crystal	symmetry	method	result
V3Fe5	Cmmm	r2SCAN meta-GGA	nearest neighbours (V–Fe) 2.50 Å; nearest neighbours (Fe–Fe) 2.52 Å
YPd intermetallic	Pnma, orthorhombic	r2SCAN meta-GGA	nearest neighbours (Y–Pd) 2.90 Å
barium titanium selenide (BaTiSe₃)	Cc, monoclinic	r²SCAN+rVV10	nearest neighbours (Ti–Se) 2.38 Å; nearest neighbours (Ba–Se) 3.31 Å
lanthanum zirconium arsenide (LaZrAs₂)	R3̄m, rhombohedral	r2SCAN meta-GGA	nearest neighbours (Zr–As) 2.78 Å; nearest neighbours (La–As) 3.02 Å
thallium protactinium osmium oxide (Tl₂PaOs₃O₁₂)	R3̄m, rhombohedral	r2SCAN meta-GGA	nearest neighbours (Os–O) 1.87 Å; nearest neighbours (Pa–O) 2.17 Å; nearest neighbours (Tl–O) 2.74 Å
Rb2OSeCl4	Cmcm	r²SCAN+rVV10	nearest neighbours (O–Se) 1.60 Å; nearest neighbours (Se–Cl) 2.51 Å; nearest neighbours (Rb–O) 3.24 Å; nearest neighbours (Rb–Cl) 3.28 Å
Ni₁₄IrCu intermetallic	Amm2, orthorhombic	r2SCAN meta-GGA	nearest neighbours (Ni–Ni) 2.46 Å; nearest neighbours (Ni–Cu) 2.48 Å; nearest neighbours (Ni–Ir) 2.49 Å
Sr3PdAg2	Pnma	r2SCAN meta-GGA	nearest neighbours (Pd–Ag) 2.79 Å; nearest neighbours (Sr–Pd) 3.13 Å
BaSbS2F	P-1	r²SCAN+rVV10	nearest neighbours (Sb–S) 2.37 Å; nearest neighbours (Ba–F) 2.64 Å
NbRh₂ intermetallic	Cmmm, orthorhombic	r2SCAN meta-GGA	nearest neighbours (Nb–Rh) 2.66 Å
barium palladium ruthenium oxide (Ba₂PdRuO₆)	I4/m, tetragonal	r2SCAN meta-GGA	nearest neighbours (Ru–O) 1.92 Å; nearest neighbours (Pd–O) 2.00 Å; nearest neighbours (Ba–O) 2.76 Å
scandium gallium germanide (ScGa₂Ge)	P4/mmm, tetragonal	r2SCAN meta-GGA	nearest neighbours (Ga–Ga) 2.83 Å; nearest neighbours (Sc–Ge) 2.83 Å